bismuth rhodium iodide BiRhI6 (C2), -0.75% [100] uniaxial strain
functional: r2SCAN+D3(BJ)
ΔE vs. the undeformed cell: 0.163 meV per atom
longitudinal stress in uniaxial tension (+) or compression (−): -0.182 GPa

magnesium lead sulfide Mg3Pb4S7 (R-3m), +2.25% [0001] uniaxial strain
functional: PET-MAD-S 1.6 (machine-learned potential)
ΔE vs. the undeformed cell: 3.162 meV per atom
longitudinal stress in uniaxial tension (+) or compression (−): 2.033 GPa

NaCl-type gallium nitride, biaxially strained by -1% in the (111) plane
functional: PET-OMat-S+D3(BJ) (machine-learned potential)
ΔE vs. the undeformed cell: 3.259 meV per atom
mean in-plane normal stress in the tension-positive convention: -5.583 GPa

Ag2BiAsO6 (C2), -1.2% [100] uniaxial strain
functional: PBEsol
ΔE vs. the undeformed cell: 0.828 meV per atom
longitudinal stress in uniaxial tension (+) or compression (−): -1.564 GPa